Calculated properties

second intermediate in the aqueous oxidation of the Si-As bond of SiH2(OH)-AsH2 (a cluster model of arsenic-doped silicon) by H2O2 with HCl, 3 further explicit waters, etchant at 1 mol/L, its parts already together, multistep oxidation; at this point: adduct by ωB97M-V/SMD//B3LYP-D4 → WBI of the Si–As bond to the leaving group 0.95, IAO charge on the central Si atom 0.92 e, partial charge on the leaving arsenic from intrinsic atomic orbital analysis -0.09 e
second transition state in the aqueous cleavage of the Si-As bond of SiH2(OH)-AsH2 (a cluster model of arsenic-doped silicon) by NH2O⁻, 3 further explicit waters, etchant at 1 mol/L, associative path; at this point: Si-As breaks by ωB97M-V/SMD//B3LYP-D4 → WBI of the Si–As bond to the leaving group 0.27, IAO charge on the central Si atom 1.27 e, partial charge on the leaving arsenic from intrinsic atomic orbital analysis -0.62 e